Ag3 Au2 Mg2(100) surface (space group No. 12), 13.2 Å thick film | DFT-PBEsol | electron work function: 3.67 eV